First-principles data

According to a learned potential, BaSmPt4 (F-43m) (pair: Ba Sm) has a minimum ΔE$_{swap}$ for one atom pair (MLIP energies and geometries, no DFT relaxation) of -0.94 eV and a ΔE of the lowest-energy other atomic arrangement vs. the reference crystal by machine-learning force field (minimal cells, or any cell if clearly more stable than the reference, MLFF-relaxed and not DFT-relaxed) of -62 meV/atom.
At the a learned potential level, Cr$_{2}$Ti$_{2}$O$_{7}$ (P2$_{1}$/c) (pair: Cr Ti) shows a minimum ΔE$_{swap}$ for one atom pair (MLIP energies and geometries, no DFT relaxation) of -1.09 eV and a ΔE of the lowest-energy other atomic arrangement vs. the reference crystal by machine-learning force field (minimal cells, or any cell if clearly more stable than the reference, MLFF-relaxed and not DFT-relaxed) of -32 meV/atom.